Calculations on Ga on As's site next to N on As's site in zinc-blende GaAs [F-43m] (charge 0, spin 1, about Cs symmetry, nucleus: Ga with 3 As at 2.44 to 2.45 Å and 1 Ga at 2.59 Å, 2.59 Å from the atom with the most spin, mean of 2 alike) with hybrid DFT (HSE06) (remark: the ground state is unsure) yield a net spin within the atom's Voronoi cell of 0.240 electrons, an atomic s spin population ρ_s (PAW sphere) of 0.025 electrons, an atomic p spin population ρ_p (PAW sphere) of 0.169 electrons and a d-orbital spin population in the atom's PAW sphere of 0.017 electrons.
Calculations on Pd on Hf's site in monoclinic HfO2 [P21/c] (charge +1, spin 1/2, about C1 symmetry, nucleus: Hf with 7 O at 2.04 to 2.32 Å, 2.32 Å from the atom with the most spin) with PBEsol on HSE06 geometries yield a net spin within the atom's Voronoi cell of -0.008 electrons.
With DD-PBE0 on HSE06 geometries, we obtain for an Ir(i) center in 4H-silicon carbide (4H polytype, charge +2, spin 1/2, about Cs symmetry, nucleus: Si with 4 C at 1.76 to 2.04 Å and 1 Ir at 2.18 Å, 2.18 Å from the atom with the most spin) (remark: this charge is never the stable one; sensitive to the k-mesh) a net spin within the atom's Voronoi cell of 0.033 electrons.
With PBEsol on HSE06 geometries, we obtain for a Tc(Si) center in low quartz (silicon dioxide) (charge -1, spin 2, about C2 symmetry, nucleus: Tc with 4 O at 1.93 to 1.97 Å, part of the defect and with the most spin) a net spin within the atom's Voronoi cell of 3.113 electrons.